Compound  Case  Theory  Remark  Result
otherwise adsorbate-free Si(001)-(2×1)  reaction H* + H* → H2(g) (recombinative desorption) at neighbouring atoms of two dimers in one row (Si-H and Sn-H), surface supercell of 2.36 nm²  r2SCAN+rVV10  not checked against measurements; a state with two lone dangling bonds may have a lower, spin-polarized form  reaction energy to the separated products 1.09 eV; reaction energy, final state = products on the surface before desorption 1.26 eV
*SiFI3 → *SiFI2 + *I on t-MoSi2(112) (tetragonal phase, Si-terminated)  -  r2SCAN+rVV10//rev-vdW-DF2  not checked against measurements; an adsorbate has partly split  ΔE$_{r}$ (each adsorbed species calculated separately) -0.73 eV
HCN(a) → CH(a) + N(a) on the W(110) facet  -  RPBE//rev-vdW-DF2  not checked against measurements  ΔE$_{r}$ (each adsorbed species calculated separately) -0.83 eV
reaction Ir(acac)(CO)* → Ir(CO)* + acac* on Al/Ir-terminated IrAl(110)  acac: acetylacetonate  rev-vdW-DF2  this method puts whole depositions too far uphill  ΔE$_{r}$ (each adsorbed species calculated separately) 0.06 eV
Nb(110) with 0.8 F per nm² on its terrace  etch step *NbO + *F → NbOF(g) (the Nb is an adatom, and takes F from the terrace), 1.23 nm² cell  r2SCAN+rVV10  not checked against measurements  ΔE$_{r}$ for forming the adsorbed products, before they desorb 0.28 eV; reaction energy, final state the adsorbed product in its most stable form found -0.15 eV
amorphous Si$_{3}$N$_{4}$ with 4.3×10¹⁴ cm⁻² NH$_{2}$ and 4.3×10¹⁴ cm⁻² NH  reaction OctSH → C8H17S* + H* (by S-H scission, opening one of the surface's Si-N bonds; OctSH = 1-octanethiol), supercell area of 2.33 nm²  ωB97M-V//r2SCAN+rVV10  not checked against measurements; its edge-sharing tetrahedra may be unusually reactive; one patch of a glass that a learned potential made; the slab has a lower form  ΔE$_{rxn}$ (separated reactants → adsorbed products) -0.67 eV
H/Si$_{0.5}$Ge$_{0.5}$(100)-(2×1) (two H per dimer, one on each atom)  reaction Si-H* + Ru(tmm)(CO)3 → Si-Ru(CO)3(tmm·H)* (Ru(tmm)(CO)3 = tricarbonyl(trimethylenemethane)ruthenium), supercell area of 1.22 nm²  r2SCAN+rVV10  not checked against measurements; one random arrangement of the alloy  ΔE$_{rxn}$ (separated reactants → adsorbed products) -0.84 eV
Ta(NH)Br(ads) → TaNBr(ads) + H(ads) on ε-TaN(10-11) (N termination)  -  optB88-vdW//rev-vdW-DF2  this method puts whole depositions too far uphill  ΔE$_{r}$ (each adsorbed species calculated separately) -0.66 eV